the reaction HCOOH* → HCOO* + H* on Ru(0001) precovered with 1.9 (MeCp) per nm², 1.59 nm² cell | harmonic transition-state theory on RPBE//rev-vdW-DF2 | log10 of the forward rate constant in s⁻¹ (200 °C) 12.5 | log10 of the forward rate constant in s⁻¹ (300 °C) 12.6 | log10 of the forward rate constant in s⁻¹ (400 °C) 12.7 | log10 of the backward rate constant in s⁻¹ (300 °C, per site at unit coverages) 3.4
reaction Mo(PhMe)2* → Mo(PhMe)* + PhMe* on Mo(110) precovered with 9.1 O per nm², simulation cell of 1.75 nm² in the surface plane | harmonic transition-state theory on rev-vdW-DF2 (remark: this method missed its lab check on clean surfaces' barriers; includes a transfer of charge that depends on the cell, and is probably overstated; the barrier may be too high, as the path starts above the reactants' lowest state; the path may rise further; only an estimate, as no saddle converged; may be too fast, as any rise to the separated fragments isn't counted) | log10 of the forward rate constant in s⁻¹ (200 °C) -4.1 | log10 of the forward rate constant in s⁻¹ (300 °C) -1.4 | log10 of the forward rate constant in s⁻¹ (400 °C) 0.6
CH2C(O)CHCCCH* dissociation into CH2C(O)CHCC* and CH* on Rh(100) | harmonic transition-state theory on RPBE//rev-vdW-DF2 | log10 of the forward rate constant in s⁻¹ (200 °C) 2.8 | log10 of the forward rate constant in s⁻¹ (300 °C) 4.5 | log10 of the forward rate constant in s⁻¹ (400 °C) 5.7 | log10 of the backward rate constant in s⁻¹ (300 °C, per site at unit coverages) -1.6
H scission step SiHOC(CH3)(CHC(CH3)(O))* → SiOC(CH3)(CHC(CH3)(O))* + H* on the (111) facet of Pt | harmonic transition-state theory on RPBE//rev-vdW-DF2 | log10 of the forward rate constant in s⁻¹ (200 °C) 8.9 | log10 of the forward rate constant in s⁻¹ (300 °C) 9.7 | log10 of the forward rate constant in s⁻¹ (400 °C) 10.2 | log10 of the backward rate constant in s⁻¹ (300 °C, per site at unit coverages) 9.6
*Mo(OH)Cl4 + *H → *MoCl4 + *H2O over Mo/N-terminated β-phase Mo2N(001) | harmonic transition-state theory on optB88-vdW//rev-vdW-DF2 (remark: the same calculation in rev-vdW-DF2 missed its lab check on barriers; only an estimate, as no saddle converged) | log10 of the forward rate constant in s⁻¹ (200 °C, per site at unit coverages) -4.5 | log10 of the forward rate constant in s⁻¹ (300 °C, per site at unit coverages) -1.2 | log10 of the forward rate constant in s⁻¹ (400 °C, per site at unit coverages) 1.1 | log10 of the backward rate constant in s⁻¹ (300 °C, per site at unit coverages) 0.7
H elimination from adsorbed Ir(hfac)(CO)2, Ir(hfac)(CO)2* → Ir(CF3C(O)CC(CF3)O)(CO)2* + H*, on Ir(111) at an Zn precoverage of 15.5 nm⁻², 1.61 nm² cell, hfac: hexafluoroacetylacetonate | harmonic transition-state theory on rev-vdW-DF2 (remark: this method missed its lab check on clean surfaces' barriers; may be too fast, as any rise to the separated fragments isn't counted) | log10 of the forward rate constant in s⁻¹ (200 °C) -7.9 | log10 of the forward rate constant in s⁻¹ (300 °C) -4.0 | log10 of the forward rate constant in s⁻¹ (400 °C) -1.3 | log10 of the reaction probability per collision from the gas (300 °C) -12.9
decomposition of chemisorbed or physisorbed SiCl2I to surface-bound SiClI and Cl on Si/Ti-terminated Ti5Si3(0001) | harmonic transition-state theory on rev-vdW-DF2 (remark: this method missed its lab check on barriers; the program warned about an electronic state; the barrier may be too low, as DFT didn't follow the whole path) | log10 of the forward rate constant in s⁻¹ (200 °C) 6.8 | log10 of the forward rate constant in s⁻¹ (300 °C) 7.8 | log10 of the forward rate constant in s⁻¹ (400 °C) 8.6 | log10 of the backward rate constant in s⁻¹ (300 °C, per site at unit coverages) -5.0
reaction SiHCl3* → SiCl3* + H* on Si-terminated PtSi(011) (axes b < a < c) precovered with 3.8 PF3 per nm², simulation cell of 1.58 nm² in the surface plane | harmonic transition-state theory on rev-vdW-DF2 (remark: this method missed its lab check on clean surfaces' barriers; the layer has a lower arrangement that the search missed; may be too fast, as any rise to the separated fragments isn't counted) | log10 of the forward rate constant in s⁻¹ (200 °C) 8.0 | log10 of the forward rate constant in s⁻¹ (300 °C) 8.7 | log10 of the forward rate constant in s⁻¹ (400 °C) 9.2 | log10 of the reaction probability per collision from the gas (300 °C, if the layer doesn't block it) -3.8
the reaction Al(N(CH3)2)2* + CuI* → Al(N(CH3)2)2I* + Cu* on Al/Cu-terminated η2-CuAl(001) (axes b < c < a) | harmonic transition-state theory on RPBE//rev-vdW-DF2 | log10 of the forward rate constant in s⁻¹ (200 °C, per site at unit coverages) 3.3 | log10 of the forward rate constant in s⁻¹ (300 °C, per site at unit coverages) 4.9 | log10 of the forward rate constant in s⁻¹ (400 °C, per site at unit coverages) 6.0 | log10 of the backward rate constant in s⁻¹ (300 °C, per site at unit coverages) 8.5
AlH(CH3)(ads) → Al(CH3)(ads) + H(ads) on Al/Cu-terminated θ-CuAl2(101) | harmonic transition-state theory on RPBE//rev-vdW-DF2 | log10 of the forward rate constant in s⁻¹ (200 °C) 10.7 | log10 of the forward rate constant in s⁻¹ (300 °C) 11.1 | log10 of the forward rate constant in s⁻¹ (400 °C) 11.5 | log10 of the backward rate constant in s⁻¹ (300 °C, per site at unit coverages) 9.0
the reaction Co(CH2CHCH2)(CO)3* → Co(CH2CHCH)(CO)3* + H* on Si-terminated CoSi2(111) precovered with 6.1 Co per nm², 1.49 nm² cell | harmonic transition-state theory on optB88-vdW//rev-vdW-DF2 (remark: the same calculation in rev-vdW-DF2 missed its lab check on clean surfaces' barriers; a bond is so stretched that an adsorbate may be little more than its pieces; may be too fast, as any rise to the separated fragments isn't counted; further bonds break past the saddle) | log10 of the forward rate constant in s⁻¹ (200 °C) 0.4 | log10 of the forward rate constant in s⁻¹ (300 °C) 2.6 | log10 of the forward rate constant in s⁻¹ (400 °C) 4.2
the reaction Hf(cyclo[CCHCHCHCH])Cp(NH)* → HfCp(NH)* + cyclo[CCHCHCHCH]* on Hf/N-terminated HfN(100) | harmonic transition-state theory on optB88-vdW//rev-vdW-DF2 (remark: the same calculation in rev-vdW-DF2 missed its lab check on barriers) | log10 of the forward rate constant in s⁻¹ (200 °C) -0.4 | log10 of the forward rate constant in s⁻¹ (300 °C) 1.8 | log10 of the forward rate constant in s⁻¹ (400 °C) 3.4 | log10 of the backward rate constant in s⁻¹ (300 °C, per site at unit coverages) 9.6
elementary reaction Ti(CH3)Cl3* → Ti(CH3)Cl2* + Cl* on the Si-terminated (111) surface of C54-phase TiSi2 at a preadsorbed Ti coverage of 17.6 nm⁻², simulation cell of 1.36 nm² in the surface plane | harmonic transition-state theory on optB88-vdW//rev-vdW-DF2 (remark: the same calculation in rev-vdW-DF2 missed its lab check on clean surfaces' barriers; the program warned about an electronic state; it may split as it lands; may be too fast, as any rise to the separated fragments isn't counted) | log10 of the forward rate constant in s⁻¹ (200 °C) 11.0 | log10 of the forward rate constant in s⁻¹ (300 °C) 11.3 | log10 of the forward rate constant in s⁻¹ (400 °C) 11.6
the reaction CHCHC* → C2H2* + C* on Al-terminated NiAl(100) | harmonic transition-state theory on optB88-vdW//rev-vdW-DF2 (remark: the same calculation in rev-vdW-DF2 missed its lab check on barriers) | log10 of the forward rate constant in s⁻¹ (200 °C) 3.0 | log10 of the forward rate constant in s⁻¹ (300 °C) 4.7 | log10 of the forward rate constant in s⁻¹ (400 °C) 5.9 | log10 of the backward rate constant in s⁻¹ (300 °C, per site at unit coverages) -3.5
Al(CH3CH(CH2)CH3)3Cl* → Al(CH3CH(CH2)CH3)3* + Cl* on the Al/Ru-terminated RuAl(110) surface | harmonic transition-state theory on r2SCAN+rVV10//rev-vdW-DF2 (remark: the same calculation in rev-vdW-DF2 missed its lab check on barriers; the barrier may be too low, as DFT didn't follow the whole path; the slab's lower magnetic state isn't used) | log10 of the forward rate constant in s⁻¹ (200 °C) 8.7 | log10 of the forward rate constant in s⁻¹ (300 °C) 9.5 | log10 of the forward rate constant in s⁻¹ (400 °C) 10.0 | log10 of the backward rate constant in s⁻¹ (300 °C, per site at unit coverages) 0.1
reaction Ta(CH3)3Cl2* + H* → Ta(CH3)3Cl* + HCl* on Al-terminated Al3Ta(110) precovered with 17.2 H per nm², simulation cell of 1.4 nm² in the surface plane | harmonic transition-state theory on RPBE//rev-vdW-DF2 (remark: the surface itself rearranges; the layer rearranges into a higher form than its reference, and a lower one may exist; the barrier may be too high, as the path starts above the reactants' lowest state; the search may have missed a lower arrangement of the layer; may include a further rebuilding of the surface; the path's real top is probably higher; a lower path may have been missed; only an estimate, as no saddle converged; may be too fast, as any rise to the separated fragments isn't counted) | log10 of the forward rate constant in s⁻¹ (200 °C, per site at unit coverages) -19.9 | log10 of the forward rate constant in s⁻¹ (300 °C, per site at unit coverages) -13.7 | log10 of the forward rate constant in s⁻¹ (400 °C, per site at unit coverages) -9.4